Computed values

Compound  Space group  System  Method  Remark  Result
Co  Fm-3m  close-packed ledge of type A, with a fourfold microfacet, on (111)-oriented surfaces, Co atom coordinated by 10 atoms within 2.94 Å, non-reconstructed (557) vicinal with single-height steps separating terraces of width 12.0 Å  GGA-PBEsol  -  displacement u⊥ from the bulk lattice site (normal to the vicinal plane, positive outwards) 0.05 Å; average bond length change relative to bulk 0.0 %; centroid of the occupied d-projected DOS with respect to EF -2.15 eV; atomic magnetic moment 1.70 μB
SiHI2/N(CH3)2-covered tetragonal WSi2(112) (Si-terminated, 4.0 N(CH3)2/nm²)  -  in-plane cell area 1.24 nm²  rev-vdW-DF2  -  net atoms-in-molecules (AIM) charge of the adsorbate -0.24 e; adsorption-induced work function change 0.57 eV; highest harmonic vibrational frequency of the adsorbate 2135 cm⁻¹
Si-I  -  Sb_Si–Te_Si pair, N↑ − N↓ equivalent to 0 μB at q = +3 and 1 μB at q = +2  HISS  the pair isn't bound at some charges; such values missed their lab check  vertical emission energy for radiative capture of an electron by the defect in charge state +3 0.96 eV; vertical hole photoionization energy of the defect in charge state +3 0.45 eV
HfSiO4  I41/amd  Ni_Hf, charge -1, spin 3/2, about Cs symmetry, nucleus: Ni with 6 O at 1.99 to 2.13 Å, part of the defect and with the most spin  r²SCAN on HSE06 geometries  not checked against measurements  nuclear quadrupole coupling constant e²qQ/h of ⁶¹Ni -60.0 MHz
ZB GaAs  -  N_i, lowest-energy configuration for each charge state  HSE  the spin is unsure  relaxation volume in charge state +1 with the Fermi level at the valence band maximum 12.3 Å3; V_rel (q = +1, EF = CBM) 31.2 Å3; minimum dE_f/dε over defect orientations for biaxial tensile strain in the (001) plane, q = +1, EF at the VBM -140 meV/%; largest (most positive) strain derivative of the formation energy among defect orientations, (001) biaxial tension, charge state +1, Fermi level at the valence band maximum 89 meV/%; minimum ∂E_form/∂ε over orientations, uniaxial tension along [110] with lateral relaxation, charge state +1, Fermi level at Ev -69 meV/%; maximum strain derivative of the defect formation energy over orientations, uniaxial tension along [110], charge state +1, Fermi level at the VBM 107 meV/%
hydroxylated m-HfO2(-111) with 2.3 terminal and 2.3 bridging OH groups per nm²  -  band of the Hf-O stretch of O bonded to two Hf (mixed with the antisymmetric Hf-O stretch of O bonded to four Hf; one mode per cell) at the reacting site after the step O-H* + Hf(OMe)4 → O-Hf(OMe)3* + MeOH, in-plane cell area of 1.3 nm²  GGA-PBEsol  the product may have lower forms  ⟨d⟩ of the stretching bonds 2.057 Å
molybdenum carbide Mo2C  Pbcn  ζ-Fe2N type, a < c < b, shear system (010)[001] with the other five stress components relaxed  r²SCAN  -  initial shear modulus 150 GPa
bare β-Si3N4(10-10)  -  S atom (bonded to 2 H, and to Si of the surface) of intact adsorbed H2S, coverage 0.76 per nm²  PBEsol ΔSCF on r²SCAN+rVV10 geometries  its lab check passed, but had no case like this; less sure, as electrons probably drifted into a level that the hole pulls down  S 2p3/2 core-level binding energy (CLBE, from the surface's pre-adsorption vacuum level, aligned to one measured peak) 171.87 eV
gaseous MoO2F2  -  name: difluorodioxomolybdenum  binary-encounter-Bethe (BEB) theory on G0W0 levels//ωB97X-D3(BJ)  not checked against measurements  total electron-impact ionization cross section at the peak 9.10 Å²; position of the maximum in the electron ionisation cross-section 107 eV
gas-phase reaction TiCpCl3 → TiCpCl2 + Cl  -  -  PBE0-D3(BJ)  -  reaction entropy at 298 K and 1 bar 141 J/(mol K)
zinc-blende SiC (3C, F-43m) with 6.25% Ti substitution on the C sublattice (3.0×10²¹ dopants/cm³)  -  neutral dopants in a periodic supercell, lattice constants fixed at the undoped r2SCAN values, 3m site symmetry, without SOC  TASK on r²SCAN geometries  not checked against measurements; the valence band edge is ill-defined  mean energy of the Ti d level in the conduction band relative to the VBM 4.26 eV; lowest energy of the titanium d level in the conduction band, referenced to the top of the valence band 2.63 eV; top of the Ti-derived d level resonant in the conduction band, referenced to Ev 7.64 eV; electron occupancy of the resonant Ti d level in the CB 0.0 %; Ti character of the Ti d level in the conduction band 41 %
amorphous Al2O3/amorphous InGaZnO4 heterostructure  -  O atom (bonded to 3 Al at 1.73 to 1.93 Å; 2.2 Å from the defect's centre; 2.3 Å into the amorphous Al2O3 from the interface) at an O vacancy (charge +2; 0.4 Å into the amorphous Al2O3 from the interface) in a stack  HSE06 ΔSCF  atoms' shifts narrowly missed their lab check; one small model of the interface; includes a wider rearrangement of the stack; an unsure alignment; atoms move off their sites  O 1s core-level shift with respect to the mean binding energy in the interior of a-Al2O3 without the defect 0.69 eV
wurtzite AlN  -  Zr_Al, defects with charge -1 and 2 unpaired electrons, no phonon scattering by free carriers, mean over crystal directions  HSE06 (partly with r²SCAN force constants) + T-matrix and Boltzmann transport  the same calculation in r2SCAN missed its lab check on dopants that give free carriers; the defect's scattering is probably a little low; leaves out scattering by the defect's spin or reorientation; from a small supercell, whose images affect the defect strongly  lattice thermal conductivity (LTC) with 1 × 10^17 defects/cm^3 at T = 300 K 338 W/mK; lattice thermal conductivity at 300 K for a defect concentration of 1 × 10¹⁸ cm⁻³ 321 W/mK; κ_lat(300 K) at a defect concentration of 1×10¹⁹ cm⁻³ 246 W/mK; lattice thermal conductivity κL (300 K, 1e20 defects/cm³) 115 W/mK; lattice thermal conductivity κL (300 K, 1e21 defects/cm³) 36.2 W/mK
gaseous SbH2(OtBu)  -  name: (tert-butoxo)dihydridoantimony  CCSD(T)//ωB97X-D3(BJ)  not checked against measurements  IP_vert 9.56 eV; EA (adiabatic) 0.07 eV; anion vertical detachment energy 1.51 eV
wurtzite GaN  -  O_N–Sc_Ga pair, charge +1, atom: O with 3 Ga at 2.01 to 2.03 Å and 1 Sc at 2.08 Å, part of the defect  r²SCAN  -  net Bader charge on O in the ground state -1.35 e
the third transition state in the aqueous cleavage of the Si-O bond of Si(OH)F2-OSiH3 (a cluster model of SiO2) by F⁻  -  4 further explicit waters, etchant at 1 mol/L, associative path; at this point: 2 H transfers  ωB97M-V/SMD//B3LYP-D4  -  WBI of the Si–O bond to the leaving group 0.50; intrinsic atomic orbital (IAO) charge on the Si center 1.92 e; intrinsic atomic orbital (IAO) charge of the departing oxygen -1.00 e
indium phosphide InP  F-43m  Si on In's site at the P core of the perfect 60° dislocation, Burgers vector 1/2⟨110⟩, line along ⟨110⟩, glide plane (111), core structure: glide set, with a 5/7 ring and a single period, one defect per 16.7 Å of line  dielectric-dependent r²SCAN hybrid on r²SCAN geometries  the same calculation in r2SCAN missed its lab check in Si; includes the potential of a charged line, which depends on the cell  segregation energy to the dislocation for charge state +1, sign chosen so that positive means attraction 0.84 eV
α-cristobalite SiO2(101) with 4.9 single silanols per nm²  -  band of the Si-O stretch of OH bonded to Si (mixed with the motion of the slab's own bonds; 2 modes per cell) at the reacting site after the step O-H* + Si(nPr)Cl3 → O-Si(nPr)Cl2* + HCl, 1.6 nm² cell  GGA-PBEsol  the product may have lower forms  ⟨d⟩ of the stretching bonds 1.626 Å
V2AlC  P63/mmc  interstitial O, most stable site, O next to 3 Al and 2 V  r²SCAN  -  O LVM energy (lowest of 3 modes, fixed host) 54 meV; intermediate ħω of the three localized O modes in a rigid host lattice 66 meV; ħω_max of the three O modes (fixed host) 66 meV
rock-salt CaO supercell with 1 of its 16 Ca atoms replaced by Ba  -  space group Im-3m, no applied stress, a ≤ b ≤ c in the pseudocubic setting  GGA-PBEsol  the same calculation in PBEsol on the r2SCAN+rVV10 structure missed its lab check  high-frequency dielectric constant along a 3.91; b-axis optical permittivity 3.91; c-axis electronic dielectric constant 3.91
MgF2 surface with (110) orientation  -  reaction Mg(CF3COO)* + F* → Mg vacancy + MgF(CF3COO)(g) at a top Mg atom (originally bonded to 5 F), surface area of 1.58 nm² per cell  ωB97M-V//r²SCAN+rVV10  not checked against measurements  desorption energy (E_des) of the etch product 6.03 eV
the reaction Si2H6* → 2 SiH3* on Si-terminated PtSi(011) (axes b < a < c) precovered with 5.1 F per nm²  -  1.58 nm² cell  harmonic transition-state theory on rev-vdW-DF2  this method missed its lab check on clean surfaces' barriers; it may split as it lands; only an estimate, as no saddle converged  decadic logarithm of the forward rate coefficient in s⁻¹ at 200 °C -7.8; decadic logarithm of the forward rate coefficient in s⁻¹ at 300 °C -4.2; decadic logarithm of the forward rate coefficient in s⁻¹ at 400 °C -1.7
clean (110) surface of tungsten  -  band of the W-C stretch of CH bonded to two C and W (mixed with the skeletal bend at CH bonded to two C and two W; skeletal bend at CH bonded to two C and W; the lower in wavenumber of 2 such; one mode per cell) at the reacting site after the step aniline → NHPh* + H* (aniline dissociates at a bond to H), in-plane cell area of 1.1 nm²  rev-vdW-DF2  not checked against measurements; the product may have lower forms  out-of-plane IR intensity per cell 0.2 km/mol
gaseous Sb(OEt)2  -  name: diethoxoantimony  binary-encounter-Bethe (BEB) theory on Hartree-Fock orbitals with an ωB97M-V threshold  this method missed its lab check  total electron-impact ionization cross section at the peak 17.5 Å²
single Bi atom on freestanding monolayer 1H-WS2 with an O_S substitutional defect in the upper face  -  adsorbed from below  r²SCAN+rVV10  this method missed its lab check  signed height from the midplane of the layer, positive above -4.74 Å
reaction AlCl* → Al* + Cl* on Al/Rh-terminated RhAl(110) precovered with 4.9 AlCl per nm²  -  in-plane cell area 1.01 nm²  r²SCAN+rVV10//rev-vdW-DF2  this method puts whole depositions too far uphill; an adsorbed state may be short-lived  energy of reaction with all species adsorbed separately 1.38 eV
hexagonal La2O3  P-3m1  Al on La's site next to Zr on La's site, charge 0, spin 1/2, about Cs symmetry, nucleus: La with 7 O at 2.39 to 2.74 Å, 3.54 Å from the atom with the most spin, mean of 2 alike  DD-PBE0 on HSE06 geometries  hardly checked against measurements for such a metal; this charge is never the stable one; the isotropic part lacks core polarization  ¹³⁹La isotropic hyperfine coupling constant -0.08 MHz; axial component T of the ¹³⁹La A-tensor (A∥ = a_iso + 2T) 3.82 MHz
amorphous In-Zn mixed oxide with a molar In-to-Zn ratio of 5:1  -  In atom (neighbours O at 2.05, 2.08, 2.15, 2.43 and 2.45 Å; H at 1.90 Å; nearest metal In at 3.13 Å; 1.9 Å from the defect) at an O vacancy holding one H (charge +1; as H on metal; the missing O was bonded to 4 In; nearest metals In at 2.0 Å, In at 2.3 Å, In at 2.5 Å, In at 2.9 Å and Zn at 3.4 Å)  r²SCAN ΔSCF  not checked against measurements; a learned potential made the glass; without the cell's charged background, about 0.2 eV higher per unit of positive charge  EB(In 3d) − ⟨EB(In 3d, defect-free film)⟩ -0.10 eV
hydroxylated α-Al2O3(0001), with 15.3 bridging OH per nm²  -  C atom (in C3H7AlO; bonded to H, O and 2 C) of the adsorbed product of the step O-H* + O-AlMe(OiPr)* → (O)2Al(OiPr)* + CH4 (earlier: AlMe2(OiPr) monomer binds at O-H and loses Me as CH4), coverage 0.73 per nm²  PBEsol ΔSCF on r²SCAN+rVV10 geometries  not checked against measurements; the product may have lower forms  C 1s core-level shift (CLS) referenced to the C atom with H, O and 2 C neighbors in gas-phase Al(CH3)2(OiPr) -1.68 eV
ordered Mg0.5Zn0.5Se  P-4m2  Sb_Zn, ordered compound, μi set to the pure elements  HSE  not checked against measurements  formation energy (EF = Eg/2) 2.76 eV; lowest-formation-energy charge state at midgap 1 e; E_form at the VBM (q = +3) 0.76 eV; E_form at the VBM (q = +2) 0.79 eV; E_form at the VBM (q = +1) 1.29 eV; E_form at the VBM (q = 0) 3.33 eV
aqueous cleavage of the Si-H bond of Si-H at a corner of a ten-atom cage cut from silicon and capped with H, as on a (111) face (a cluster model of silicon) by water (helped by H3PO4)  -  associative attack at 1 molar etchant, with 3 more water molecules included explicitly  PBE0-D3(BJ)/SMD//B3LYP-D4  this method missed its lab check; in ωB97M-V/SMD it lies below a neighboring minimum, so is no barrier from that side  ΔG at 25 °C from the separated reactants to the first transition state (Si–O bond formation with hydrogen transfer) 134.9 kJ mol⁻¹
SiHCl2* on Si-terminated CoSi2(111) at a preadsorbed EtCp coverage of 3.4 nm⁻²  -  in-plane cell area 1.49 nm²  rev-vdW-DF2  the layer has a lower arrangement that the search missed  net atoms-in-molecules (AIM) charge of the adsorbate -0.27 e; adsorption-induced work function change 0.46 eV; highest harmonic vibrational frequency of the adsorbate 2195 cm⁻¹